W native oxide, modeled as a-WO<sub>3</sub> with 4.1 OH/nm², bis(ethylcyclopentadienyl)ruthenium adsorbed on a full inhibitor layer of butylphosphonic acid (bound by BuPO3H2 + OH* → PC4H10O3* + H2O; 1.4 per nm²), less one molecule per cell,, 1.46 nm² periodic slab model / transition-state theory on r²SCAN+rVV10 (remark: not checked against measurements; one patch of a glass that a learned potential made; with estimated vibrations) / Arrhenius activation energy of molecular desorption at 250 °C 1.25 eV / log10(ν<sub>des</sub> / s⁻¹) for desorption of the intact molecule at 250 °C 18.2 / decadic logarithm of the molecular desorption rate constant in s⁻¹ at 150 °C 3.3 / decadic logarithm of the molecular desorption rate constant in s⁻¹ at 250 °C 6.2 / decadic logarithm of the molecular desorption rate constant in s⁻¹ at 350 °C 8.1